crystal & space group & functional & volume [Å³ per atom] \\
\hline
C1 Cu1 Y1 & #131 & r²SCAN & 15.8 \\